When Cu1 La1 Zn2 (space group #216) is calculated with DFT (r2SCAN), the states at the Fermi level is 0.37 per eV per atom.